We ran r²SCAN+U on nickel gallate (NiGa₂O₄) [Imma] and found that its mean on-site interatomic force constant (IFC) for Ni is 254 N/m, its mean on-site interatomic force constant (IFC) for Ga is 301 N/m and its mean on-site interatomic force constant (IFC) for O is 239 N/m.